Compound; Space group; Method; Result
NiCa6As2; P-62m, no. 189; r²SCAN+rVV10; "abs(C_Q) for As 11.0 MHz; highest-frequency As NQR line 5.48 MHz"
TiGeAs; P4/nmm, no. 129; r²SCAN; "abs(C_Q) for Ge 54.3 MHz; highest-frequency Ge NQR line 9.05 MHz; electric field gradient (EFG) V_zz at arsenic nuclei 3.87 ×10²¹ V/m²; η of the EFG at As 0.00; abs(C_Q) for As 29.1 MHz; highest-frequency As NQR line 14.5 MHz"
CuCs4O2; C2/m, no. 12; r²SCAN+rVV10; "abs(C_Q) for O 3.50 MHz; highest-frequency O NQR line 1.05 MHz"
Cr3GaN; P-4m2; r²SCAN; "abs(C_Q) for N 0.303 MHz; highest-frequency N NQR line 0.227 MHz"